PET-OMat-S (machine-learned potential) gives Ti2SnN (space group R3m) a formation energy per atom of -1.1 eV per atom.

DFT (r2SCAN) predicts that ZrGa2Al (space group I-4m2) has a lattice parameter a of 3.887 Å, a c lattice constant of 9.140 Å, a ρ of 6.197 g/cm^3 and an average nearest-neighbor distance ⟨dNN⟩ of 2.748 Å.

DFT (r2SCAN) gives La2AuZnSi2 (space group P-6m2) a lowest zone-center optical phonon frequency (negative if imaginary) of 51.73 1/cm.

PET-OMat-S (machine-learned potential) predicts that Cu2SiS3 (space group Cmc21) (+2.25% biaxial strain in the (010) plane) has a volume per atom of 18 Å³ per atom.

rVV10 predicts that Ge2SSeTe2 (space group P3m1) (same cell size and shape as Hf2SSeTe2) has an average nearest-neighbor distance ⟨dNN⟩ of 2.778 Å and an average distance from the Ge site to its first coordination shell of 2.877 Å.

DFT (r2SCAN) predicts that ScHfTi2C4 (space group P2/m) has a formation energy per atom of -0.9 eV per atom.

DFT-PBEsol gives V3Cu (space group Cmmm) (20 GPa) a calculated VBM–CBM gap of 0.0 eV.

HSEsol predicts that VCo (space group Pm-3m) (same cell size and shape as VRu) has a net spin moment of 1.0 Bohr magnetons per atom.

hybrid DFT (HSE06) predicts that Nb2PtAl3 (space group Cmmm) has a θD from the mean sound velocity of 427.1 K.

MACE-MPA-0 (machine-learned potential) gives Sn3Si7 (space group I-4m2) (remark: without LO-TO splitting) an ω_max(Γ) of 398 1/cm.

hybrid DFT (HSE06) predicts that LaInSi2 (space group P-3m1) has a formation energy per atom of -0.4 eV per atom.

HSE06+D3(BJ) predicts that TiNbSe4 (space group P2/m) (+1% biaxial strain in the (001) plane) has a lowest zone-center optical phonon frequency (negative if imaginary) of 119.5 1/cm.